Calculated properties

HSE06 + spin-orbit coupling gives electrons in Ge3(PO4)F3 (P1) a S (900 K, doping 1e+18 cm⁻³) of -761 μV K⁻¹, a S (900 K, doping 1e+19 cm⁻³) of -563 μV K⁻¹, a S (900 K, doping 1e+20 cm⁻³) of -365 μV K⁻¹ and a S (900 K, doping 1e+21 cm⁻³) of -173 μV K⁻¹.

HSE06 + spin-orbit coupling gives negative charge carriers (e⁻) in monoclinic Sr$_3$Al$_2$As$_4$ (C2/c) a S (900 K, doping 1e+18 cm⁻³) of -694 μV K⁻¹, a S (900 K, doping 1e+19 cm⁻³) of -496 μV K⁻¹, a S (900 K, doping 1e+20 cm⁻³) of -303 μV K⁻¹ and a S (900 K, doping 1e+21 cm⁻³) of -131 μV K⁻¹.

HSE06 + spin-orbit coupling predicts that negative charge carriers (e⁻) in orthorhombic NaLi$_2$AsO$_4$ (Pmn2$_1$) has a S (900 K, doping 1e+18 cm⁻³) of -552 μV K⁻¹, a S (900 K, doping 1e+19 cm⁻³) of -355 μV K⁻¹ and a S (900 K, doping 1e+20 cm⁻³) of -170 μV K⁻¹.

r²SCAN + spin-orbit coupling gives p-type conduction in hexagonal PrBr$_3$ (P6$_3$/m) a S (900 K, doping 1e+18 cm⁻³) of 773 μV K⁻¹, a S (900 K, doping 1e+19 cm⁻³) of 575 μV K⁻¹, a S (900 K, doping 1e+20 cm⁻³) of 378 μV K⁻¹ and a S (900 K, doping 1e+21 cm⁻³) of 188 μV K⁻¹.

r²SCAN + spin-orbit coupling predicts that holes in Tl2HgGeTe4 (I-42m) (remark: The undoped crystal's own electrons and holes change the coefficient by 10 μV/K or more up to 10¹⁹ per cm³ at 300 K, up to 10²⁰ at 600 K and up to 10²⁰ at 900 K, and the second set's often at heavier doping and lower temperature too. Those values, of which some even have their sign reversed, hang on the gap, and on giving electrons and holes the same relaxation time. r2SCAN usually makes a gap too narrow. HSE06 gives these bands a gap of 0.32 eV) has a S (900 K, doping 1e+18 cm⁻³) of -128 μV K⁻¹, a S (900 K, doping 1e+19 cm⁻³) of -104 μV K⁻¹, a S (900 K, doping 1e+20 cm⁻³) of 103 μV K⁻¹ and a S (900 K, doping 1e+21 cm⁻³) of 104 μV K⁻¹.

r²SCAN + spin-orbit coupling predicts that p-type conduction in rhombohedral CdInSbSe (R3m) (remark: The undoped crystal's own electrons and holes change the coefficient by 10 μV/K or more up to 10¹⁸ per cm³ at 300 K, up to 10¹⁹ at 600 K and up to 10²⁰ at 900 K, and the second set's often at heavier doping and lower temperature too. Those values, of which some even have their sign reversed, hang on the gap, and on giving electrons and holes the same relaxation time. r2SCAN usually makes a gap too narrow. HSE06 gives these bands a gap of 0.18 eV) has a S (900 K, doping 1e+18 cm⁻³) of -17 μV K⁻¹, a S (900 K, doping 1e+19 cm⁻³) of 59 μV K⁻¹ and a S (900 K, doping 1e+20 cm⁻³) of 146 μV K⁻¹.

r²SCAN + spin-orbit coupling predicts that electrons in Pd5InP (P4/mmm) (remark: The undoped crystal's own electrons and holes change the coefficient by 10 μV/K or more up to 10²¹ per cm³ at 300 K, up to 10²¹ at 600 K and up to 10²¹ at 900 K, and the second set's often at heavier doping and lower temperature too. Those values hang on the overlap, and on giving electrons and holes the same relaxation time. r2SCAN can close a real gap) has a S (900 K, doping 1e+18 cm⁻³) of -5 μV K⁻¹, a S (900 K, doping 1e+19 cm⁻³) of -5 μV K⁻¹, a S (900 K, doping 1e+20 cm⁻³) of -5 μV K⁻¹ and a S (900 K, doping 1e+21 cm⁻³) of -10 μV K⁻¹.

HSE06 + spin-orbit coupling gives negative charge carriers (e⁻) in orthorhombic SrAl$_2$S$_4$ (Cccm) a S (900 K, doping 1e+18 cm⁻³) of -674 μV K⁻¹, a S (900 K, doping 1e+19 cm⁻³) of -476 μV K⁻¹, a S (900 K, doping 1e+20 cm⁻³) of -281 μV K⁻¹ and a S (900 K, doping 1e+21 cm⁻³) of -108 μV K⁻¹.

r²SCAN + spin-orbit coupling gives negative charge carriers (e⁻) in tetragonal ZrSnO$_4$ (I$\bar{4}$m2) a S (900 K, doping 1e+18 cm⁻³) of -549 μV K⁻¹, a S (900 K, doping 1e+19 cm⁻³) of -352 μV K⁻¹ and a S (900 K, doping 1e+20 cm⁻³) of -168 μV K⁻¹.

HSE06 + spin-orbit coupling predicts that electrons in ZnAl2Se4 (I-4) has a S (900 K, doping 1e+18 cm⁻³) of -463 μV K⁻¹, a S (900 K, doping 1e+19 cm⁻³) of -273 μV K⁻¹ and a S (900 K, doping 1e+20 cm⁻³) of -144 μV K⁻¹.

r²SCAN + spin-orbit coupling gives negative charge carriers (e⁻) in orthorhombic MoP$_2$ (Cmc2$_1$) (remark: The undoped crystal's own electrons and holes change the coefficient by 10 μV/K or more up to 10²¹ per cm³ at 300 K, up to 10²¹ at 600 K and up to 10²¹ at 900 K, and the second set's often at heavier doping and lower temperature too. Those values, of which some even have their sign reversed, hang on the overlap, and on giving electrons and holes the same relaxation time. r2SCAN can close a real gap. HSE06 gives these bands no gap) a S (900 K, doping 1e+18 cm⁻³) of -4 μV K⁻¹, a S (900 K, doping 1e+19 cm⁻³) of -4 μV K⁻¹, a S (900 K, doping 1e+20 cm⁻³) of -4 μV K⁻¹ and a S (900 K, doping 1e+21 cm⁻³) of -12 μV K⁻¹.

r²SCAN + spin-orbit coupling predicts that p-type conduction in tetragonal LaYO$_2$Te (I4mm) has a S (900 K, doping 1e+18 cm⁻³) of 767 μV K⁻¹, a S (900 K, doping 1e+19 cm⁻³) of 569 μV K⁻¹, a S (900 K, doping 1e+20 cm⁻³) of 371 μV K⁻¹ and a S (900 K, doping 1e+21 cm⁻³) of 174 μV K⁻¹.

r²SCAN + spin-orbit coupling predicts that free carriers (electrons) in KZn4P3 (#166) (remark: The undoped crystal's own electrons and holes change the coefficient by 10 μV/K or more up to 10¹⁸ per cm³ at 600 K and up to 10¹⁹ at 900 K, and the second set's often at heavier doping and lower temperature too. Those values hang on the gap, and on giving electrons and holes the same relaxation time. r2SCAN usually makes a gap too narrow. HSE06 gives these bands a gap of 1.17 eV) has a S (900 K, doping 1e+18 cm⁻³) of -284 μV K⁻¹, a S (900 K, doping 1e+19 cm⁻³) of -461 μV K⁻¹, a S (900 K, doping 1e+20 cm⁻³) of -295 μV K⁻¹ and a S (900 K, doping 1e+21 cm⁻³) of -100 μV K⁻¹.

r²SCAN + spin-orbit coupling gives p-type conduction in B-V$_2$O$_5$ a S (900 K, doping 1e+18 cm⁻³) of 802 μV K⁻¹, a S (900 K, doping 1e+19 cm⁻³) of 606 μV K⁻¹, a S (900 K, doping 1e+20 cm⁻³) of 409 μV K⁻¹ and a S (900 K, doping 1e+21 cm⁻³) of 223 μV K⁻¹.

r²SCAN + spin-orbit coupling gives p-type conduction in orthorhombic Sr$_2$Zn$_3$O$_5$ (Immm) (remark: The undoped crystal's own electrons and holes change the coefficient by 10 μV/K or more up to 10¹⁸ per cm³ at 900 K, and the second set's often at heavier doping and lower temperature too. Those values hang on the gap, and on giving electrons and holes the same relaxation time. r2SCAN usually makes a gap too narrow. HSE06 gives these bands a gap of 2.01 eV) a S (900 K, doping 1e+18 cm⁻³) of 491 μV K⁻¹, a S (900 K, doping 1e+19 cm⁻³) of 530 μV K⁻¹, a S (900 K, doping 1e+20 cm⁻³) of 335 μV K⁻¹ and a S (900 K, doping 1e+21 cm⁻³) of 140 μV K⁻¹.

r²SCAN + spin-orbit coupling gives negative charge carriers (e⁻) in monoclinic BaS$_3$O$_9$ (P2$_1$) (remark: The electrons are so heavy that they may hop rather than move in bands, which the calculation assumes) a S (900 K, doping 1e+18 cm⁻³) of -776 μV K⁻¹, a S (900 K, doping 1e+19 cm⁻³) of -578 μV K⁻¹, a S (900 K, doping 1e+20 cm⁻³) of -379 μV K⁻¹ and a S (900 K, doping 1e+21 cm⁻³) of -173 μV K⁻¹.

r²SCAN + spin-orbit coupling predicts that p-type conduction in monoclinic Cu$_2$CdGeSe$_2$S$_2$ (C2) (remark: The undoped crystal's own electrons and holes change the coefficient by 10 μV/K or more up to 10¹⁸ per cm³ at 600 K and up to 10¹⁹ at 900 K, and the second set's often at heavier doping and lower temperature too. Those values, of which some even have their sign reversed, hang on the gap, and on giving electrons and holes the same relaxation time. r2SCAN usually makes a gap too narrow. HSE06 gives these bands a gap of 1.18 eV) has a S (900 K, doping 1e+18 cm⁻³) of -127 μV K⁻¹, a S (900 K, doping 1e+19 cm⁻³) of 264 μV K⁻¹, a S (900 K, doping 1e+20 cm⁻³) of 349 μV K⁻¹ and a S (900 K, doping 1e+21 cm⁻³) of 173 μV K⁻¹.

HSE06 + spin-orbit coupling gives negative charge carriers (e⁻) in tetragonal BaAl$_2$Te$_4$ (P4/nbm) a S (900 K, doping 1e+18 cm⁻³) of -509 μV K⁻¹, a S (900 K, doping 1e+19 cm⁻³) of -315 μV K⁻¹ and a S (900 K, doping 1e+20 cm⁻³) of -151 μV K⁻¹.

HSE06 + spin-orbit coupling predicts that negative charge carriers (e⁻) in trigonal Li$_4$P$_2$S$_6$ (P$\bar{3}$m1) has a S (900 K, doping 1e+18 cm⁻³) of -707 μV K⁻¹, a S (900 K, doping 1e+19 cm⁻³) of -509 μV K⁻¹, a S (900 K, doping 1e+20 cm⁻³) of -313 μV K⁻¹ and a S (900 K, doping 1e+21 cm⁻³) of -133 μV K⁻¹.

r²SCAN + spin-orbit coupling predicts that negative charge carriers (e⁻) in rhombohedral BaPtF$_6$ (R$\bar{3}$m) has a S (900 K, doping 1e+18 cm⁻³) of -867 μV K⁻¹, a S (900 K, doping 1e+19 cm⁻³) of -669 μV K⁻¹, a S (900 K, doping 1e+20 cm⁻³) of -470 μV K⁻¹ and a S (900 K, doping 1e+21 cm⁻³) of -271 μV K⁻¹.

r²SCAN + spin-orbit coupling gives electrons in Mg2InPN4 (Pmn21) a S (900 K, doping 1e+18 cm⁻³) of -486 μV K⁻¹, a S (900 K, doping 1e+19 cm⁻³) of -292 μV K⁻¹ and a S (900 K, doping 1e+20 cm⁻³) of -122 μV K⁻¹.

r²SCAN + spin-orbit coupling gives holes in Ag2HgSnSe3S (Cm) (remark: The undoped crystal's own electrons and holes change the coefficient by 10 μV/K or more up to 10¹⁸ per cm³ at 300 K, up to 10¹⁹ at 600 K and up to 10²⁰ at 900 K, and the second set's often at heavier doping and lower temperature too. Those values, of which some even have their sign reversed, hang on the gap, and on giving electrons and holes the same relaxation time. r2SCAN usually makes a gap too narrow. HSE06 gives these bands a gap of 0.57 eV) a S (900 K, doping 1e+18 cm⁻³) of -64 μV K⁻¹, a S (900 K, doping 1e+19 cm⁻³) of -12 μV K⁻¹, a S (900 K, doping 1e+20 cm⁻³) of 266 μV K⁻¹ and a S (900 K, doping 1e+21 cm⁻³) of 166 μV K⁻¹.

r²SCAN + spin-orbit coupling predicts that p-type conduction in tetragonal Sr$_2$Cu$_2$ZnO$_2$S$_2$ (I4/mmm) has a S (900 K, doping 1e+18 cm⁻³) of 643 μV K⁻¹, a S (900 K, doping 1e+19 cm⁻³) of 446 μV K⁻¹, a S (900 K, doping 1e+20 cm⁻³) of 253 μV K⁻¹ and a S (900 K, doping 1e+21 cm⁻³) of 118 μV K⁻¹.

r²SCAN + spin-orbit coupling gives holes in Ca2RuH6 (Fm-3m) (remark: The holes are so heavy that they may hop rather than move in bands, which the calculation assumes) a S (900 K, doping 1e+18 cm⁻³) of 958 μV K⁻¹, a S (900 K, doping 1e+19 cm⁻³) of 760 μV K⁻¹, a S (900 K, doping 1e+20 cm⁻³) of 562 μV K⁻¹ and a S (900 K, doping 1e+21 cm⁻³) of 365 μV K⁻¹.

HSE06 + spin-orbit coupling gives electrons in PbSe3 (P21/m) a S (900 K, doping 1e+18 cm⁻³) of 84 μV K⁻¹, a S (900 K, doping 1e+19 cm⁻³) of -52 μV K⁻¹, a S (900 K, doping 1e+20 cm⁻³) of -212 μV K⁻¹ and a S (900 K, doping 1e+21 cm⁻³) of -106 μV K⁻¹.

HSE06 + spin-orbit coupling gives holes in La3ONSe2 (C2/m) a S (900 K, doping 1e+18 cm⁻³) of 769 μV K⁻¹, a S (900 K, doping 1e+19 cm⁻³) of 570 μV K⁻¹, a S (900 K, doping 1e+20 cm⁻³) of 373 μV K⁻¹ and a S (900 K, doping 1e+21 cm⁻³) of 183 μV K⁻¹.

r²SCAN+U + spin-orbit coupling predicts that p-type conduction in monoclinic YCo$_3$O$_6$ (C2/m) has a S (900 K, doping 1e+18 cm⁻³) of 851 μV K⁻¹, a S (900 K, doping 1e+19 cm⁻³) of 652 μV K⁻¹, a S (900 K, doping 1e+20 cm⁻³) of 454 μV K⁻¹ and a S (900 K, doping 1e+21 cm⁻³) of 256 μV K⁻¹.

r²SCAN + spin-orbit coupling predicts that p-type conduction in rhombohedral MgPtO$_3$ (R3c) (remark: The undoped crystal's own electrons and holes change the coefficient by 10 μV/K or more up to 10¹⁸ per cm³ at 900 K, and the second set's often at heavier doping and lower temperature too. Those values hang on the gap, and on giving electrons and holes the same relaxation time. r2SCAN usually makes a gap too narrow. HSE06 gives these bands a gap of 2.71 eV) has a S (900 K, doping 1e+18 cm⁻³) of 757 μV K⁻¹, a S (900 K, doping 1e+19 cm⁻³) of 617 μV K⁻¹, a S (900 K, doping 1e+20 cm⁻³) of 419 μV K⁻¹ and a S (900 K, doping 1e+21 cm⁻³) of 222 μV K⁻¹.

HSE06 + spin-orbit coupling gives p-type conduction in delta-Y$_2$S$_3$ a S (900 K, doping 1e+18 cm⁻³) of 638 μV K⁻¹, a S (900 K, doping 1e+19 cm⁻³) of 440 μV K⁻¹, a S (900 K, doping 1e+20 cm⁻³) of 248 μV K⁻¹ and a S (900 K, doping 1e+21 cm⁻³) of 95 μV K⁻¹.

HSE06 + spin-orbit coupling predicts that p-type conduction in rhombohedral Sr$_6$CaSn(BO$_3$)$_6$ (R$\bar{3}$) (remark: The holes are so heavy that they may hop rather than move in bands, which the calculation assumes) has a S (900 K, doping 1e+18 cm⁻³) of 866 μV K⁻¹, a S (900 K, doping 1e+19 cm⁻³) of 668 μV K⁻¹, a S (900 K, doping 1e+20 cm⁻³) of 469 μV K⁻¹ and a S (900 K, doping 1e+21 cm⁻³) of 270 μV K⁻¹.

HSE06 + spin-orbit coupling predicts that holes in GeNb3S6 (P63/mcm) has a S (900 K, doping 1e+18 cm⁻³) of 31 μV K⁻¹, a S (900 K, doping 1e+19 cm⁻³) of 31 μV K⁻¹, a S (900 K, doping 1e+20 cm⁻³) of 30 μV K⁻¹ and a S (900 K, doping 1e+21 cm⁻³) of 25 μV K⁻¹.

r²SCAN + spin-orbit coupling gives p-type conduction in monoclinic Mg$_2$ZnS$_3$ (Cc) a S (900 K, doping 1e+18 cm⁻³) of 796 μV K⁻¹, a S (900 K, doping 1e+19 cm⁻³) of 598 μV K⁻¹, a S (900 K, doping 1e+20 cm⁻³) of 400 μV K⁻¹ and a S (900 K, doping 1e+21 cm⁻³) of 206 μV K⁻¹.